Simulation summary

Crystal & Space group & Case & Theory & Remark & Highest-frequency Γ mode without LO–TO splitting [1/cm] \\
\hline
RbLiCdSe2 & I-4m2 & on the lattice of RbLiCdS2 & DFT (PBEsol) & without LO-TO splitting & 345 \\
Ti6In2O & P4/mmm & - & DFT (PBEsol) & without LO-TO splitting & 538 \\